HSE06 + one-dimensional multiphonon theory predicts that the Co$_{\mathrm{Ga}}$ defect in monoclinic Ga$_{2}$O$_{3}$ (at the Ga site with 6 O neighbors (average distance 2.00 Å), spin moment 0 μB in the 0 charge state and 1 μB in the -1 charge state, with the -1 charge state in a metastable structure) (remark: the spin is unsure; a lower electronic state was found; a real capture probably passes through an excited state; the host also self-traps holes; other routes probably dominate; such values missed their lab check badly, and real capture can be far faster) has a hole capture cross section by direct multiphonon emission at room temperature for the defect in charge state -1 of 6.4e-22 cm², a hole capture cross section by direct multiphonon emission at 150 K for the defect in charge state -1 of 1.2e-22 cm², a hole capture cross section by direct multiphonon emission at 450 K for the defect in charge state -1 of 6.2e-21 cm², a hole trapping coefficient at room temperature via direct multiphonon emission, trap charge state -1 prior to capture of 3.9e-15 cm³/s and a thermal activation energy of σ$_{p}$ near 300 K, hole capture by the defect in charge state -1 of 0.12 eV.
r²SCAN + one-dimensional multiphonon theory with HSE06 coupling gives interstitial Rh in zinc-blende GaAs (F-43m) (net spin 1 μB at charge 0 and 0 μB at charge -1) (remark: one vibration describes it poorly; other routes probably dominate; such values missed their lab check badly, and real capture can be far faster) an electron capture cross-section σ$_{n}$ at room temperature via direct multiphonon emission, defect charge q = 0 before capture of 8e-23 cm².
r²SCAN + one-dimensional multiphonon theory with HSE06 coupling gives Mg on Si's site next to interstitial H in beta-Si3N4 (P63/m) (net spin 1 μB at charge -2 and 0 μB at charge -3) (remark: one charge is never the lowest (negative U); it has rearranged away from the named sites; the pair isn't bound at some charges; one vibration describes it poorly; the carrier changes its orbital on the way; the repulsion is overstated; depends on where the coupling is taken; such values missed their lab check badly, and real capture can be far faster) an electron capture cross-section σ$_{n}$ at room temperature via direct multiphonon emission, defect charge q = -2 before capture of 4.8e-20 cm².
DD-r²SCAN + one-dimensional multiphonon theory with HSE06 coupling predicts that Ge on Si's site next to Mg on Si's site in 4H-SiC (P63mc) (on the hexagonal site of Si and the quasi-cubic site of Si, net spin 1 μB at charge -1 and 0 μB at charge -2) (remark: the pair isn't bound at some charges; from an extrapolated curve; other routes probably dominate; such values missed their lab check badly, and real capture can be far faster) has a hole capture cross section by direct multiphonon emission at room temperature for the defect in charge state -2 of 4e-17 cm².
DD-r²SCAN + one-dimensional multiphonon theory with HSE06 coupling gives the Y$_{\mathrm{Ti}}$ defect in rutile TiO$_{2}$ (P4$_{2}$/mnm, #136) (total magnetic moment 1 μB for q = 0 and 0 μB for q = -1) (remark: depends on the cell's size; the host also self-traps holes; from an extrapolated curve; other routes probably dominate; such values missed their lab check badly, and real capture can be far faster) a hole capture cross section by direct multiphonon emission at room temperature for the defect in charge state -1 of 1e-15 cm².
r²SCAN + one-dimensional multiphonon theory with HSE06 coupling gives the Te$_{\mathrm{O}}$ defect in c-In$_{2}$O$_{3}$ (total magnetic moment 0 μB for q = +2 and 1 μB for q = +1) (remark: one charge is never the lowest (negative U); from an extrapolated curve; other routes probably dominate; such values missed their lab check badly, and real capture can be far faster) an electron capture cross-section σ$_{n}$ at room temperature via direct multiphonon emission, defect charge q = +2 before capture of 5e-18 cm².
HSE06 + one-dimensional multiphonon theory gives the C$_{\mathrm{O}}$ defect in ferroelectric orthorhombic HfO$_{2}$ (at the O site with 3 Hf neighbors (average distance 2.10 Å), spin moment 0 μB in the 0 charge state and 1 μB in the -1 charge state, with the -1 charge state in a metastable structure) (remark: a lower electronic state was found; one vibration describes it poorly; from an extrapolated curve; such values missed their lab check badly, and real capture can be far faster) an electron capture cross-section σ$_{n}$ at room temperature via direct multiphonon emission, defect charge q = 0 before capture of 9.8e-15 cm², an electron capture cross-section σ$_{n}$ at 150 K via direct multiphonon emission, defect charge q = 0 before capture of 1.2e-14 cm², an electron capture cross-section σ$_{n}$ at 450 K via direct multiphonon emission, defect charge q = 0 before capture of 8.5e-15 cm², an electron capture coefficient C$_{n}$ at room temperature by direct multiphonon capture, initial charge state 0 of 8.3e-08 cm³/s and a local Arrhenius activation energy of the electron-capture cross-section σ$_{n}$ at about 300 K, trap charge 0 before capture of -0.01 eV.
DD-r²SCAN + one-dimensional multiphonon theory with HSE06 coupling gives the As$_{\mathrm{Zn}}$ defect in wurtzite ZnO (P6$_{3}$mc, #186) (total magnetic moment 0 μB for q = +3 and 1 μB for q = +2) (remark: one charge is never the lowest (negative U); other routes probably dominate; the repulsion is overstated; such values missed their lab check badly, and real capture can be far faster) a hole capture cross section by direct multiphonon emission at room temperature for the defect in charge state +2 of 1.1e-24 cm².
HISS + one-dimensional multiphonon theory with HSE06 coupling gives Al on Ga's site next to a vacancy of Ga in wurtzite GaN (P63mc) (net spin 1 μB at charge -2 and 0 μB at charge -3) (remark: such values missed their lab check badly, and real capture can be far faster) an electron capture cross-section σ$_{n}$ at room temperature via direct multiphonon emission, defect charge q = -2 before capture of 2e-21 cm².
DD-r²SCAN + one-dimensional multiphonon theory with HSE06 coupling gives the Zn$_{\mathrm{Si}}$–C$_{\mathrm{i}}$ complex in diamond cubic Si (spin-polarized, total moment 0 μB at charge state 0 and 1 μB at charge state -1, not the lowest-energy structure but a metastable one at charge state 0) (remark: the same atoms are lower as another defect; other routes probably dominate; such values missed their lab check badly, and real capture can be far faster) an electron capture cross-section σ$_{n}$ at room temperature via direct multiphonon emission, defect charge q = 0 before capture of 2.8e-24 cm².
HSE06 + one-dimensional multiphonon theory gives the Y$_{\mathrm{Zr}}$–Vac$_{\mathrm{O}}$ complex in ordered Hf$_{0.5}$Zr$_{0.5}$O$_{2}$ (Pc, #7) (O site, CN = 1 Hf + 2 Zr, ⟨d⟩ = 2.11 Å, M = 0 μB (q = -1) and 1 μB (q = -2), metastable geometry for q = -1) (remark: one charge is never the lowest (negative U); the pair isn't bound at some charges; such values missed their lab check badly, and real capture can be far faster) an electron capture cross-section σ$_{n}$ at room temperature via direct multiphonon emission, defect charge q = -1 before capture of 4e-18 cm², an electron capture cross-section σ$_{n}$ at 150 K via direct multiphonon emission, defect charge q = -1 before capture of 5.8e-19 cm², an electron capture cross-section σ$_{n}$ at 450 K via direct multiphonon emission, defect charge q = -1 before capture of 1e-17 cm², an electron capture coefficient C$_{n}$ at room temperature by direct multiphonon capture, initial charge state -1 of 3.4e-11 cm³/s and a local Arrhenius activation energy of the electron-capture cross-section σ$_{n}$ at about 300 K, trap charge -1 before capture of 0.07 eV.
HSE06 + one-dimensional multiphonon theory predicts that the Al$_{\mathrm{Ga}}$–Vac$_{\mathrm{Ga}}$ complex in monoclinic ZnGaInO$_{4}$ (P2/m, #10) (ordered cations, spin moment of 1 μB in the 0 charge state and 0 μB in the -1 charge state) (remark: one charge is never the lowest (negative U); the carrier changes its orbital on the way; such values missed their lab check badly, and real capture can be far faster) has an electron capture cross-section σ$_{n}$ at room temperature via direct multiphonon emission, defect charge q = 0 before capture of 2.8e-16 cm², an electron capture cross-section σ$_{n}$ at 150 K via direct multiphonon emission, defect charge q = 0 before capture of 2.3e-16 cm², an electron capture cross-section σ$_{n}$ at 450 K via direct multiphonon emission, defect charge q = 0 before capture of 2.8e-16 cm², an electron capture coefficient C$_{n}$ at room temperature by direct multiphonon capture, initial charge state 0 of 6.5e-09 cm³/s and a local Arrhenius activation energy of the electron-capture cross-section σ$_{n}$ at about 300 K, trap charge 0 before capture of 0.00 eV.
r²SCAN + one-dimensional multiphonon theory with HSE06 coupling gives Mo on Al's site in wurtzite AlN (P63mc) (net spin 1 μB at charge +2 and 2 μB at charge +1) (remark: from an extrapolated curve; other routes probably dominate; such values missed their lab check badly, and real capture can be far faster) a hole capture cross section by direct multiphonon emission at room temperature for the defect in charge state +1 of 8.1e-22 cm².
HISS + one-dimensional multiphonon theory with HSE06 coupling predicts that the Bi$_{\mathrm{La}}$ defect in hexagonal La$_{2}$O$_{3}$ (P$\bar{3}$m1, #164) (total magnetic moment 1 μB for q = +1 and 0 μB for q = 0) (remark: one charge is never the lowest (negative U); the host also self-traps holes; from an extrapolated curve; near or past the s-wave limit, so it only shows fast capture; such values missed their lab check badly, and real capture can be far faster) has a hole capture cross section by direct multiphonon emission at room temperature for the defect in charge state 0 of 1.3e-14 cm².
r²SCAN + one-dimensional multiphonon theory with HSE06 coupling predicts that the Ti$_{\mathrm{Ga}}$ defect in CuAu-I ordered In$_{0.5}$Ga$_{0.5}$As (P$\bar{4}$m2, #115) (total magnetic moment 0 μB for q = +1 and 1 μB for q = 0) (remark: one charge would lose its carrier to a band; other routes probably dominate; such values missed their lab check badly, and real capture can be far faster) has an electron capture cross-section σ$_{n}$ at room temperature via direct multiphonon emission, defect charge q = +1 before capture of 8.4e-17 cm² and a hole capture cross section by direct multiphonon emission at room temperature for the defect in charge state 0 of 1.1e-19 cm².
HSE06 + one-dimensional multiphonon theory gives the H$_{\mathrm{i}}$ defect in wurtzite BeO (P6$_{3}$mc, #186) (total magnetic moment 1 μB for q = 0 and 0 μB for q = -1) (remark: one charge is never the lowest (negative U); such values missed their lab check badly, and real capture can be far faster) an electron capture cross-section σ$_{n}$ at room temperature via direct multiphonon emission, defect charge q = 0 before capture of 2.2e-18 cm², an electron capture cross-section σ$_{n}$ at 150 K via direct multiphonon emission, defect charge q = 0 before capture of 2.5e-18 cm², an electron capture cross-section σ$_{n}$ at 450 K via direct multiphonon emission, defect charge q = 0 before capture of 3.3e-18 cm², an electron capture coefficient C$_{n}$ at room temperature by direct multiphonon capture, initial charge state 0 of 3.4e-11 cm³/s and a local Arrhenius activation energy of the electron-capture cross-section σ$_{n}$ at about 300 K, trap charge 0 before capture of 0.01 eV.